* MgNbO3F (C2/m): r2SCAN shifted to the HSE06 gap refractive index at 589 nm (nearly perpendicular to the bc plane) 1.79, refractive index at 589 nm (along b) 1.80, refractive index at 589 nm (at 6° from c) 1.94
* Rb2PtPo2 (Immm): r2SCAN+rVV10 shifted to the HSE06 gap refractive index at 589 nm (along a) 4.30, refractive index at 589 nm (along b) 4.10, refractive index at 589 nm (along c) 2.32
* Sr2ScWO6 (P-1): r2SCAN+U shifted to the HSE06 gap refractive index at 589 nm (at 39° from a) 2.23, refractive index at 589 nm (at 39° from b) 2.35, refractive index at 589 nm (at 37° from c) 2.37
* Ga2ZrCl6 (P21/c): r2SCAN+rVV10 shifted to the HSE06 gap refractive index at 589 nm (along b) 2.13, refractive index at 589 nm (nearly perpendicular to the ab plane) 2.15, refractive index at 589 nm (at 6° from a) 2.19
* Sr2MgSb2 (Cmc21): r2SCAN+rVV10 shifted to the HSE06 gap refractive index at 589 nm (along a) 3.60, refractive index at 589 nm (along b) 3.60, refractive index at 589 nm (along c) 3.54
* lead tetragermanate (P321): r2SCAN shifted to the HSE06 gap refractive index at 589 nm (across c) 1.92, refractive index at 589 nm (along c) 1.89; vs observed: PbGe4O9 (otjisumeite): refractive index = 1.943 (single crystal, at 589 nm, greatest principal value)
* AgNi(CO3)2 (C2/c): r2SCAN+U shifted to the HSE06 gap refractive index at 589 nm (at 16° from c) 1.63, refractive index at 589 nm (at 32° from a) 2.51, refractive index at 589 nm (along b) 2.67
* HgBeS2 (P-4m2): r2SCAN shifted to the HSE06 gap refractive index at 589 nm (across c) 2.82, refractive index at 589 nm (along c) 2.84
* BaCu2SnSe3S (P1): r2SCAN+rVV10 shifted to the HSE06 gap refractive index at 589 nm (at 35° from a) 2.72, refractive index at 589 nm (at 41° from b) 3.23, refractive index at 589 nm (at 9° from c) 3.53
* SrVHO2 (P4/mmm): r2SCAN shifted to the HSE06 gap refractive index at 589 nm (across c) 2.31, refractive index at 589 nm (along c) 2.23
* Ag2MgCl6 (P21/c): r2SCAN+rVV10 shifted to the HSE06 gap refractive index at 589 nm (at 16° from a) 0.99, refractive index at 589 nm (along b) 2.06, refractive index at 589 nm (at 42° from c) 2.26
* Bi2Cu2Al2S3Cl8 (P63/m): r2SCAN shifted to the HSE06 gap with spin–orbit coupling refractive index at 589 nm (across c) 2.59, refractive index at 589 nm (along c) 2.22